First-principles data

Crystal, Symmetry, Case, Functional, Remark, Direction-averaged hole mass mh (harmonic mean) [m₀]
BaSnP2O8, C2/m, -, GGA-PBE, doubtful, 2.395
InGaO3, "R32, rhombohedral", -, GGA-PBE, doubtful, 2.203
ordered Sc0.25In0.5Al0.25N, "Cm, monoclinic", -, PBE+D2, doubtful, 1.232
ordered CuAl0.5Ga0.5O2, "P-3m1, trigonal", -2% equibiaxial strain in (0001), TPSS, doubtful, 3.328